DFT results

We ran r2SCAN+rVV10 on Tl3GaTh2Te6 (thallium gallium thorium telluride) (C2/m, monoclinic) and found that its mean Bader charge (Tl) is 0.48 e, its mean Bader charge (Ga) is 0.43 e, its mean Bader charge (Th) is 1.99 e and its mean Bader charge (Te) is -0.97 e. When the Ni-Rh-Pt compound NiRh6Pt (C2/m, monoclinic) is calculated with r2SCAN, the mean Bader charge (Ni) is 0.26 e, the mean Bader charge (Rh) is 0.01 e and the mean Bader charge (Pt) is -0.31 e. We ran r2SCAN on the Nb-Mo-Cr compound Nb6MoCr (I4/mmm, tetragonal) and found that its mean Bader charge (Nb) is 0.16 e, its mean Bader charge (Mo) is -0.75 e and its mean Bader charge (Cr) is -0.19 e. When Sr3LaCu4O8 (strontium lanthanum copper oxide) (Pmc21, orthorhombic) is calculated with r2SCAN+U, the mean Bader charge (Sr) is 1.59 e, the mean Bader charge (La) is 2.10 e, the mean Bader charge (Cu) is 0.88 e and the mean Bader charge (O) is -1.30 e.